formula & symmetry & system & theory & remark & result \\
\hline
AuCd-type PtMo & - & +2.25% (010) biaxial strain, out-of-plane dimension fixed & r²SCAN & - & average DOS within approximately ±0.2 eV of the Fermi level 0.636 states/eV per atom; average Fermi velocity 4.220 10⁵ m/s; direction-averaged ω_p 5.191 eV; ρ_0λ averaged over transport directions 10.16 10⁻¹⁶ Ω m²; strain energy 32.35 meV/atom; ⟨σ_∥⟩ (tension positive) 14.40 GPa \\
NbTaC & P3m1 & - & LDA & - & average DOS within approximately ±0.2 eV of the Fermi level 0.331 states/eV per atom \\
Ag & Fm-3m & -0.75% biaxial strain in the (001) plane & r²SCAN & doubtful & average DOS within approximately ±0.2 eV of the Fermi level 0.258 states/eV per atom \\
MgCNi3 & Pm-3m & - & revTPSS & - & average DOS within approximately ±0.2 eV of the Fermi level 0.861 states/eV per atom \\